{"compound": "hexagonal CaSnB", "space_group": "P-6m2, #187", "method": "r2SCAN meta-GGA", "occupation n_2p per B atom": 3.0, "occupied B 2p band center relative to the Fermi level [eV]": -3.42, "occupation n_5s per Sn atom": 1.2, "occupied Sn 5s band center relative to the Fermi level [eV]": -9.08, "occupation n_5p per Sn atom": 3.0, "occupied Sn 5p band center relative to the Fermi level [eV]": -3.83}
{"compound": "monoclinic Tl2ReCl2F4", "space_group": "C2/m, #12", "method": "r2SCAN+rVV10", "electron density-of-states effective mass [m0]": 6.4, "electron effective density of states (Nc) at 300 K [per cm³]": 4.1e+20, "energy distance to the next-lowest conduction band with the same spin orientation [eV]": 0.00, "effective hole mass [m0]": 24, "mdh* [m0]": 19, "effective DOS Nv (T = 300 K) [per cm³]": 2e+21}
{"compound": "tetragonal BaMg2PdZn", "space_group": "P4/mmm, #123", "method": "r2SCAN meta-GGA", "occupation n_5p per Ba atom": 6.0, "occupied Ba 5p band center relative to the Fermi level [eV]": -14.21, "occupation n_4d per Pd atom": 9.7, "occupied Pd 4d band center relative to the Fermi level [eV]": -3.42, "occupation n_3d per Zn atom": 10, "occupied Zn 3d band center relative to the Fermi level [eV]": -6.99}
{"compound": "Ta4Cr3Fe", "space_group": "Pmmm", "method": "r2SCAN meta-GGA", "calculated bandgap energy [eV]": 0.00}
{"compound": "CaY5Mg4", "space_group": "P4/mmm", "method": "r2SCAN meta-GGA", "magnetization M [μB/atom]": 0.01}
{"compound": "monoclinic Y3Pd2Ga4", "space_group": "C2/m, #12", "method": "r2SCAN meta-GGA", "R at λ = 450 nm [%]": 40, "R at λ = 550 nm [%]": 52, "R at λ = 633 nm [%]": 60, "R at λ = 650 nm [%]": 59}
{"compound": "monoclinic bis(hydrazine)manganese(II) chloride", "space_group": "C2/m, #12", "method": "r2SCAN+rVV10 shifted to the HSE06 gap", "direct optical absorption onset E_onset at 1 μm⁻¹ [eV]": 5.09, "calculated blueshift of the absorption onset from the bandgap [eV]": 0.14, "direct optical absorption onset E_onset at 10 μm⁻¹ [eV]": 6.50, "direct absorption coefficient at 589 nm [per μm]": 0.00, "ideal solar cell efficiency for a 0.5 μm thick absorber with direct absorption only [%]": 0.0}
{"compound": "half-Heusler GdNiSb", "method": "r2SCAN meta-GGA", "rigidity modulus [GPa]": 57.0, "elastic modulus [GPa]": 143, "Poisson coefficient": 0.25, "ρ_calc [g/cc]": 8.66, "bulk modulus of elasticity [GPa]": 95.2, "universal anisotropic index": 0.39}